DFT results

HSE06 run on monoclinic HfO2 (space group #14), Lu–Ti defect pair (Lu_{Hf}–Ti_{Hf}), charge +2, spin 3/2, about C1 symmetry, nucleus: O with 1 Ti at 1.83 Å, 1 Lu at 2.27 Å and 1 Hf at 2.32 Å, 2.55 Å from the atom with the most spin finished: ¹⁷O hyperfine coupling (Axx + Ayy + Azz)/3 = -11.5 MHz, anisotropic part b of the ¹⁷O hyperfine interaction (A∥ = a_iso + 2b) = 5.53 MHz, integrated spin magnetization in the atom's Voronoi volume = 0.193 electrons, Ns↑ − Ns↓ in the atom's PAW sphere = 0.006 electrons, p contribution to the site's PAW-sphere spin magnetisation = 0.173 electrons
rev-vdW-DF2 run on β-Si3N4(0001) with 6.0 NH2 and 6.0 NH per nm², band of the wag of NH2 bonded to Si (one mode per cell) at the reacting site before the step N-Hf(NH2)(NMe2)2* + NH3 → N-Hf(NH2)2(NMe2)* + HNMe2 (earlier: Hf(NMe2)4 binds at N-H and loses NMe2 as HNMe2, then NH3 replaces the grafted group's NMe2 with NH2, releasing HNMe2), 1.5 nm² cell (remark: such values missed their lab check in r2SCAN+rVV10; less sure, as it couples to atoms that were held) finished: harm. freq. = 710 cm-1
r2SCAN+rVV10 run on polar orthorhombic HfO2 (Pca2₁) with C on 1.56% of anion sites, charge-compensated by vacancies on 1.56% of O sites, stress-free Hf32CO62 supercell, uniform ferroelectric switching through the tetragonal phase finished: transition-state cell volume normalized per cation site = 33.18 Å^3, calculated band gap (at the transition state) = 3.5 eV
optB88-vdW//rev-vdW-DF2 run on elementary step AlCl3F* → AlCl2F* + Cl* at the Al/Ru-terminated (110) surface of RuAl (remark: the same calculation in rev-vdW-DF2 missed its lab check) finished: activation energy from the adsorbed reactant = 0.30 eV
DD-PBE0 on HSE06 geometries run on MgO (space group Fm-3m), Ni on Mg's site, charge 0, spin 1, about Oh symmetry, nucleus: Mg with 6 O at 2.10 Å, 4.21 Å from the atom with the most spin, mean of 6 alike (remark: the isotropic part lacks core polarization) finished: ²⁵Mg isotropic hyperfine coupling constant = -0.75 MHz, ²⁵Mg axial hyperfine parameter b (A∥ = a + 2b) = -0.13 MHz
LDA on r2SCAN+rVV10 geometries run on freestanding ZnO thin film with (10-10) orientation and 6 cation layers derived from the wurtzite structure (P63mc), p(2×1), clean surfaces, 1 substitutional In at Zn sites with 1 N at O sites per 34 Å² cell, dopants in the middle of the film (remark: not checked against measurements) finished: solution energy (taking up bixbyite In2O3 and NH3 and giving off wurtzite ZnO and H2O) = 1.996 eV per In, unsigned change in vacuum-level step relative to the undoped film = 0.01 eV
r2SCAN run on TiSi2 (space group Cmcm), P migration by the interstitial mechanism, at rest P takes a site of Si and pushes that atom out, at the highest saddle for diffusion along [001], P next to 4 Si and 4 Ti, host Si displaced off the lattice sites finished: nearest P–Si separation = 2.15 Å, nearest P–Ti separation = 2.46 Å, d(P–V_Si) with the vacancy at the nearest ideal Si site = 1.19 Å, phosphorus hopping distance = 1.91 Å
r2SCAN run on Ge (space group #194), hexagonal-diamond structure, in tension along [0001], other stresses relaxed finished: strain energy at 15% tensile strain = 195.9 meV/atom, strain energy at 17.5% tensile strain = 247.2 meV/atom, strain energy at 20% tensile strain = 298.2 meV/atom, strain energy at 22.5% tensile strain = 346.4 meV/atom